Calculated properties

La4C2Cl5 [Immm]
functional: r²SCAN+rVV10
Cl 3p orbital occupancy per atom: 5.4
occupied Cl 3p band centre relative to E_F: -5.95 eV

AlV2C [R-3m]
functional: DFT-r2SCAN
small-sphere absorption in water over the 400–700 nm range: 12 μm²/μm³
small-sphere absorption in water over the 700–1350 nm range: 5.4 μm²/μm³

ZnCuIrBa [R3m]
functional: DFT-r2SCAN
remark: metallic, and in good metals electrons carry most of the heat
bulk/shear modulus ratio: 2.78
compressional wave velocity: 3.52 km s⁻¹
shear-wave speed c_s: 1.73 km s⁻¹
v_m: 1.95 km s⁻¹
Θ_D: 205 K
glass limit of κ_lat: 0.48 W/(m K)

UBi2NaSe6 [R3]
functional: r²SCAN+rVV10
in-plane electron effective mass m*_ab: 6.5 mₑ
c-axis electron effective mass: 6.5 mₑ

CuPd4Ba2Sb3 [P-4m2]
functional: DFT-r2SCAN
calculated energy gap: 0.00 eV

Hg2LiBr5 [P1]
functional: r²SCAN+rVV10
average Bader volume of Li: 4.0 Å3
average Bader volume of Hg: 25.4 Å3
average Bader volume of Br: 35.6 Å3

CoMgK2F6 [P4/mmm]
functional: r²SCAN+U
atomic volume: 13.0 Å3/atom

CoMnTi2 [P4/mmm]
functional: DFT-r2SCAN
absolute value of eQV_zz/h at the manganese nucleus: 23.7 MHz
position of the highest-frequency peak in the manganese NQR spectrum: 7.10 MHz
electric field gradient (EFG) V_zz at cobalt nuclei: 2.99 ×10²¹ V/m²
quadrupole asymmetry parameter for cobalt: 0.00
absolute value of eQV_zz/h at the cobalt nucleus: 30.4 MHz
position of the highest-frequency peak in the cobalt NQR spectrum: 6.52 MHz

CaMg2Au2Zn2 [R-3m]
functional: DFT-r2SCAN
imaginary dielectric function ε_2 (interband only) at 0.5 eV: 66
imaginary dielectric function ε_2 (interband only) at 0.75 eV: 31
imaginary dielectric function ε_2 (interband only) at 1 eV: 25
imaginary dielectric function ε_2 (interband only) at 1.25 eV: 24
imaginary dielectric function ε_2 (interband only) at 1.5 eV: 15
imaginary dielectric function ε_2 (interband only) at 2 eV: 6.7

GaMnMg14 [Amm2]
functional: DFT-r2SCAN
atomic volume: 21.4 Å3/atom

TeO2 [C2]
functional: DFT-r2SCAN
band-gap shift per unit pressure: -34.6 meV/GPa
calculated band gap volume deformation potential: 0.88 eV
calculated hydrostatic deformation potential of the lowest direct gap (dE/d ln V): 1.06 eV
bulk modulus (K): 25.4 GPa
observed: TeO2 (P41212): bulk modulus 46 GPa

InMg2Y8 [C2/m]
functional: DFT-r2SCAN
electric field gradient (EFG) V_zz at magnesium nuclei: 0.37 ×10²¹ V/m²
quadrupole asymmetry parameter for magnesium: 0.40
absolute value of eQV_zz/h at the magnesium nucleus: 1.76 MHz
position of the highest-frequency peak in the magnesium NQR spectrum: 0.512 MHz
electric field gradient (EFG) V_zz at indium nuclei: -3.85 ×10²¹ V/m²
quadrupole asymmetry parameter for indium: 0.33

Ba3NSe [C2/c]
functional: r²SCAN+rVV10
Ba 5p orbital occupancy per atom: 6.0
occupied Ba 5p band centre relative to E_F: -13.94 eV
N 2p orbital occupancy per atom: 4.7
occupied N 2p band centre relative to E_F: -1.73 eV
Se 4p orbital occupancy per atom: 5.3
occupied Se 4p band centre relative to E_F: -3.16 eV

Ga4Pt5La2 [Fmmm]
functional: DFT-r2SCAN
La 5d PDOS at E_F (states/eV/La atom): 0.67
La 4f PDOS at E_F (states/eV/La atom): 0.10
Pt 5d PDOS at E_F (states/eV/Pt atom): 0.21
Ga 4s PDOS at E_F (states/eV/Ga atom): 0.041
Ga 4p PDOS at E_F (states/eV/Ga atom): 0.36

In3Mg2Ba [P63/mmc]
functional: DFT-r2SCAN
Ba 5d PDOS at E_F (states/eV/Ba atom): 0.63
In 5s PDOS at E_F (states/eV/In atom): 0.093
In 5p PDOS at E_F (states/eV/In atom): 0.64

Ir2U [Fd-3m]
functional: DFT-r2SCAN
C11: 313 GPa
C12: 163 GPa
C44: 121 GPa

Al3Y9O2 [P-3m1]
functional: DFT-r2SCAN
shear modulus: 42.7 GPa
E-modulus: 107 GPa
Poisson's ratio ν: 0.25
mass per unit volume: 4.67 g/cm^3
bulk modulus (K): 72.5 GPa
universal elastic anisotropy index: 0.18

YHfRh2 [P4/mmm]
functional: DFT-r2SCAN
unscreened Drude plasma frequency ħω_p: 5.20 eV
minimum unscreened plasma energy over polarizations: 4.91 eV
energy of the lowest plasmon mode: 11.68 eV
−Re(ε)/Im(ε) at a wavelength of 633 nm: 0.04
percentage of solar radiation absorbed by an opaque slab: 44 %
light transmittance τ_v of a 10 nm layer: 39 %

K5CrCl8 [Cmmm]
functional: r²SCAN+U+rVV10 shifted to the HSE06 gap
refractive index along the a axis at 589 nm: 1.58
refractive index n_b at 589 nm: 1.58
c-axis refractive index at 589 nm: 1.59

Ca2Al3Ge [Pmm2]
functional: DFT-r2SCAN
remark: metallic, and in good metals electrons carry most of the heat
bulk/shear modulus ratio: 1.39
compressional wave velocity: 5.94 km s⁻¹
shear-wave speed c_s: 3.60 km s⁻¹
v_m: 3.98 km s⁻¹
Θ_D: 410 K
glass limit of κ_lat: 0.88 W/(m K)

PtIn8O8 [Fm-3m]
functional: DFT-r2SCAN
bulk modulus B_0: 132 GPa

CrSrRbF6 [Imma]
functional: r²SCAN+U
electric field gradient (EFG) V_zz at rubidium nuclei: 3.77 ×10²¹ V/m²
quadrupole asymmetry parameter for rubidium: 0.54
absolute value of eQV_zz/h at the rubidium nucleus: 12.2 MHz
position of the highest-frequency peak in the rubidium NQR spectrum: 6.37 MHz
electric field gradient (EFG) V_zz at strontium nuclei: 8.40 ×10²¹ V/m²
quadrupole asymmetry parameter for strontium: 0.76

RaAg2GeSe4 [I222]
functional: r²SCAN+rVV10 shifted to the HSE06 gap
n_∞: 2.59
ion-clamped dielectric constant: 6.69
refractive index at a wavelength of 589 nm: 2.83
optical birefringence (λ → ∞): 0.160
589 nm birefringence: 0.213
photon energy hν at the 1 per micron onset of direct absorption: 2.42 eV

Zn15Cu2Hf2 [R-3m]
functional: DFT-r2SCAN
Drude plasma frequency: 4.23 eV
root mean square (RMS) electron velocity on the Fermi surface: 6.28 ×10⁵ m/s
product of resistivity and mean free path: 18.1 ×10⁻¹⁶ Ω m²
ħω_p,min: 4.14 eV
ħω_p (max): 4.42 eV
ρ_0λ along the best axis: 17.1 ×10⁻¹⁶ Ω m²